Compound & Space group & Case & Theory & Remark & Highest-frequency Γ mode without LO–TO splitting [cm⁻¹] \\
\hline
CaRuPdIn & F-43m, no. 216 & - & HISS+SOC & without LO-TO splitting & 241 \\
CsCo2P2 & I4/mmm, no. 139 & +1.6% axial strain in the [001] direction & PBEsol & without LO-TO splitting & 400 \\
ZnHfN2 & R-3m, no. 166 & - & HSE06 & without LO-TO splitting & 652 \\
Cu2NiO2 & P-3m1 & - & CHGNet 0.3.0 (machine-learned potential) & doubtful: it relaxed to a cell whose proportions differ from the given one's by over 8%; without LO-TO splitting & 462 \\